{"compound": "adsorbate-free Si(001)-(2×1) strained biaxially by +3.0% in the surface plane", "system": "reaction Si2H6(g) → Si2H5* + H* (dissociative adsorption) at the two atoms of one dimer (bare Si and bare Si), 2.51 nm² cell", "method": "HSE06-D3(BJ)//r2SCAN+rVV10", "remark": "not checked against measurements", "adsorption energy before reaction (negative if bound) [eV]": -0.81, "overall reaction energy, from the separated reactants to the product [eV]": -2.72}
{"compound": "α-cristobalite SiO2(101) with 4.9 NH2 per nm²", "system": "reaction N-H* + HfCl4 → N-HfCl3* + HCl (first ligand exchange), 1.63 nm² cell", "method": "ωB97M-V//r2SCAN+rVV10", "remark": "not checked against measurements; the surface is metastable, as it has a lower form", "adsorption energy before reaction (negative if bound) [eV]": -1.85, "reaction energy from separated reactants to separated products [eV]": -0.44, "energy of reaction from isolated reactants to adsorbed products, before any product desorbs [eV]": -0.71, "desorption energy of the gaseous product [eV]": 0.28}